Formula & Space group & Case & Method & Result \\
\hline
Heusler AlCu2Ti & - & - & PBEsol & elastic constant C44 109.4 GPa; Poisson's ratio (Hill average) 0.311; longitudinal speed of sound in a polycrystal 6.077 km/s; transverse speed of sound in a polycrystal 3.184 km/s; elastic Debye temperature 448.2 K \\
AgFe3 & Pm-3m & - & PBEsol & density of states within about 0.4 eV of the Fermi level 0.983 states/eV per atom; spin polarisation near the Fermi level -51.96 %; shear modulus (Hill average) 61.90 GPa; Young's modulus (Hill average) 166.6 GPa; highest zone-centre vibration of the computed cell 278.7 cm⁻¹; largest spin moment on one atom 2.506 μB \\
HfN2W & P-6m2 & - & PBEsol & density of states within about 0.2 eV of the Fermi level 0.167 states/eV per atom; mean Fermi velocity 2.764 10⁵ m/s; shear modulus (Hill average) 208.5 GPa; Young's modulus (Hill average) 513.7 GPa; elastic constant C11 600.1 GPa; elastic constant C12 191.0 GPa \\
TiNiSi & F-43m & +2.4% uniaxial strain along [001] & PET-OMat-S (machine-learned potential) & energy relative to the unstrained cell 5.521 meV/atom; uniaxial stress, positive in tension 5.076 GPa \\